Computed values

HSE06 hybrid DFT run on WB, (100) film, approx. thickness 10 Å, V instead of the outermost W finished: N(E) within ~0.2 eV of EF = 0.338 states/eV per atom, DOS spin polarization near EF = -3.72 %, largest atomic spin magnetic moment = 1.382 μB
HSE06+D3(BJ) run on VMoS3Se (space group P3m1, trigonal), W-on-vanadium substitution (next to 6 S), 1-in-6 replacement finished: N(E) within ~0.4 eV of EF = 0.078 states/eV per atom, DOS spin polarization near EF = -51.85 %, largest atomic spin magnetic moment = 1.026 μB
PBEsol+DMFT run on WCrB2 (space group I41md) finished: theoretical electronic band gap = 0.0 eV
MACE-MPA-0 (machine-learned potential) run on Mo2TaN3 (space group P-31m, trigonal), neutral N vacancy, 36-atom cell, chemical potentials of the pure elements finished: formation energy E_f = 1.7 eV
DFT-LDA run on Ge2Si5C (space group Amm2, orthorhombic), O-on-C substitution, 1-in-4 replacement (remark: doubtful: it includes the strain energy of another functional's geometry) finished: substitution energy = -3.1 eV
DFT-LDA run on MgAl2B6, (10-10) film, about 14 Å thick ({11-20} on the underlying hexagonal axes) finished: N(E) within ~0.2 eV of EF = 0.155 states/eV per atom
r2SCAN meta-GGA run on B2 CuPd (space group Pm-3m, cubic), Al-on-Cu substitution, 1-in-16 replacement finished: unit-cell parameter a = 2.982 Å, average nearest-neighbor distance at the 8-coordinate dopant site = 2.553 Å, atomic volume change ΔΩ/Ω0 = 0.185 %
PET-MAD-S 1.6 (machine-learned potential) run on Hf5BN4 (space group I4/m, tetragonal) finished: elastic constant C44 = 130.2 GPa, Hill-averaged Poisson ratio = 0.201, polycrystalline longitudinal sound velocity = 5.696 km/s, polycrystalline transverse sound velocity = 3.486 km/s, elastic Debye temperature θD = 499.0 K
DFT (PBEsol) run on YBaP2O8 (space group P-3m1, trigonal), N-on-O substitution (1-fold site), 1-in-24 replacement finished: N(E) within ~0.4 eV of EF = 0.588 states/eV per atom
r2SCAN meta-GGA run on Ga3Ni4Hf (space group P4/mmm, tetragonal) (remark: doubtful) finished: refractive index at 589 nm = 3.266, imaginary refractive index (589 nm) = 2.512
HSE06 hybrid DFT run on Ga4Pt2Pd2La3 (space group Immm, orthorhombic) finished: formation energy = -1.0 eV per atom
DFT-LDA run on Cu2CaBaSi2 (space group P-3m1, trigonal) finished: N(E) within ~0.4 eV of EF = 0.614 states/eV per atom